CsGeBr2Cl (Cm), (010) surface, 16.0 Å film / DFT-PBE / E_vac − E_CBM: 3.41 eV
Mo2SeTe3 (P3m1, no. 156), neutral vacant Se site (Va_Se), 24-atom supercell, referenced to the pure elements / vdW-DF-cx (remark: doubtful: it includes the strain energy of another functional's geometry) / formation energy E_f: 3.79 eV
Zr2Ti3N5(001) slab (C2/m, no. 12), 19.5 Å thick layer / DFT-PBE / computed band-gap energy: 0.00 eV
PtPdGeSi (Pm, no. 6) / DFT (LDA) / a: 5.650 angstrom / b: 3.544 angstrom / lattice parameter c: 6.015 angstrom
Fe4Ni, thin (100)-oriented layer, around 12 Å thick, {211} surface in the parent cubic setting / DFT-r2SCAN / computed band-gap energy: 0.00 eV
Cu (Fm-3m), (111) surface, 10.3 Å film / PET-OMat-S (machine-learned potential) / surface energy γ: 1.42 J/m^2; vs lab value: Cu (fcc, Fm-3m): mean surface energy = 1.7 J/m²
ThGe2 (Cmcm, no. 63) / DFT-PBEsol / volume: 22.8 Å^3/atom
SiTe2(110) slab (I-42d, no. 122), 6.7 Å thick layer / PET-MAD-S 1.6 (machine-learned potential) / surface energy γ: 0.44 J/m^2
hexagonal HgO, neutral interstitial H atom (H_i), O-rich environment, 24 atoms per supercell / r2SCAN+rVV10 (remark: doubtful: it includes the strain energy of another functional's geometry) / formation energy E_f: -0.09 eV
TiHfCN(110) slab (P4/mmm, no. 123), 8.9 Å thick layer / DFT-PBE / workfunction: 3.16 eV
Co3PdGe4 (C2/m) / MACE-MPA-0 (machine-learned potential) / bulk modulus B: 151 GPa
MnFeNi(11-20) slab (P3m1, no. 156), 6.1 Å thick layer / DFT-PBEsol (remark: doubtful) / electronic density of states near the Fermi level (within about 0.2 eV): 1.609 states/eV per atom